Calculated properties

With SevenNet-l3i5 (machine-learned potential), we obtain for the (100) face of CeCoGe (space group P4/nmm, tetragonal) (film 4.1 angstroms in thickness) a surface energy per unit area of 0.96 J m⁻².

With DFT (r2SCAN), we obtain for the (010) face of Ca4AuAgN2 (space group Amm2, orthorhombic) (film 5.3 angstroms in thickness) a surface energy per unit area of 1.25 J m⁻².

With DFT (r2SCAN), we obtain for the (001) surface of TiNi4P2 (space group P42/mnm) (5.3 Å film) a surface energy per unit area of 2.12 J m⁻².

Calculations on the (100) face of NbW8 (space group I4/mmm, tetragonal) (film 14.3 angstroms in thickness) with DFT-PBEsol yield a surface energy per unit area of 4.38 J m⁻².

With DFT (r2SCAN), we obtain for the (010) face of MgNi2As (space group Cmcm, orthorhombic) (film 4.8 angstroms in thickness) a surface energy per unit area of 1.15 J m⁻².

With DFT-PBEsol, we obtain for the (100) face of Rh3BSn (space group I4/mcm, tetragonal) (film 8.6 angstroms in thickness) a surface energy per unit area of 1.90 J m⁻².

Calculations on the (101) face of Ba5Mg4In4 (space group C2/m, monoclinic) (film 4.7 angstroms in thickness) with DFT (r2SCAN) yield a surface energy per unit area of 0.51 J m⁻².

With DFT (r2SCAN), we obtain for the (110) face of Ca2Ti2SnO8 (space group C2/m, monoclinic) (film 5.3 angstroms in thickness) a surface energy per unit area of 0.94 J m⁻².

With MACE-MPA-0 (machine-learned potential), we obtain for the (100) face of MgCdZn4O6 (space group C2/m, monoclinic) (film 19.5 angstroms in thickness) a surface energy per unit area of 0.75 J m⁻².

With mBEEF, we obtain for the (010) face of Y2SSe2 (space group Immm, orthorhombic) (film 8.4 angstroms in thickness) (remark: doubtful: it includes the strain energy of another functional's geometry) a surface energy per unit area of 0.42 J m⁻².

With DFT (r2SCAN), we obtain for the (100) surface of Ni7In3 (space group C2/m) (19.5 Å film) a surface energy per unit area of 1.49 J m⁻².

With DFT (r2SCAN), we obtain for the (101) face of scheelite lanthanum niobate (film 14.6 angstroms in thickness) a surface energy per unit area of 1.03 J m⁻².